We ran r²SCAN+rVV10 with HSE06 band edges on a P4/nmm PbClF(001)/R-3m RbYS2(0001) junction and found that its barrier height for holes going from PbClF to RbYS2 is -4.18 eV and its barrier height for electrons going from RbYS2 to PbClF is -3.11 eV.
When a Fm-3m CaS(100)/Pm-3m CsPbCl3(100) junction is calculated with r²SCAN+rVV10 with HSE06 band edges, the barrier height for holes going from CaS to CsPbCl3 is -0.730 eV and the barrier height for electrons going from CsPbCl3 to CaS is 1.11 eV.
We ran r²SCAN+rVV10 with HSE06 band edges on a F-43m ZnS(110)/I-42m Cu2CdSnS4(001) junction and found that its barrier height for holes going from ZnS to Cu2CdSnS4 is -1.62 eV and its barrier height for electrons going from Cu2CdSnS4 to ZnS is 0.715 eV.
We ran r²SCAN+rVV10 with HSE06 band edges on a F-43m InP(110)/Pm-3m SrZrO3(110) junction and found that its barrier height for holes going from InP to SrZrO3 is 2.79 eV and its barrier height for electrons going from SrZrO3 to InP is -0.681 eV.
When a Fm-3m KCl(100)/R-3m KPrS2(10-14) junction is calculated with r²SCAN+rVV10 with HSE06 band edges (remark: 4f levels left out), the barrier height for holes going from KCl to KPrS2 is -2.50 eV and the barrier height for electrons going from KPrS2 to KCl is 1.02 eV.
We ran r²SCAN+rVV10 with HSE06 band edges on a Pnma SrV2O6(100)/Fm-3m PbS(111) junction and found that its barrier height for holes going from SrV2O6 to PbS is -3.80 eV and its barrier height for electrons going from PbS to SrV2O6 is -0.0404 eV.
We ran r²SCAN+rVV10 with HSE06 band edges on a Fm-3m KF(100)/C2/c SrSiO3(11-1) junction and found that its barrier height for holes going from KF to SrSiO3 is -0.891 eV and its barrier height for electrons going from SrSiO3 to KF is 1.05 eV.
We ran r²SCAN+rVV10 with HSE06 band edges on a P-3m1 MgI2(0001)/P63/mmc MoTe2(0001) junction and found that its barrier height for holes going from MgI2 to MoTe2 is -1.60 eV and its barrier height for electrons going from MoTe2 to MgI2 is 1.33 eV.
When a Fm-3m NaBr(100)/P63/mmc BN(0001) junction, fit 2 is calculated with r²SCAN+rVV10 with HSE06 band edges, the barrier height for holes going from NaBr to BN is -0.0831 eV and the barrier height for electrons going from BN to NaBr is -0.263 eV.
When a F-43m CdTe(110)/Pnma GeSe(100) junction is calculated with r²SCAN+rVV10 with HSE06 band edges, the barrier height for holes going from CdTe to GeSe is -0.674 eV and the barrier height for electrons going from GeSe to CdTe is -0.715 eV.
When a P63mc PbI2(0001) [4H polytype]/Fd-3m Ge(111) junction is calculated with r²SCAN+rVV10 with HSE06 band edges, the barrier height for holes going from PbI2 to Ge is -2.14 eV and the barrier height for electrons going from Ge to PbI2 is -0.614 eV.
We ran r²SCAN+rVV10 with HSE06 band edges on a Fm-3m SrS(100)/F-43m BAs(100) junction and found that its barrier height for holes going from SrS to BAs is -1.75 eV and its barrier height for electrons going from BAs to SrS is -0.0912 eV.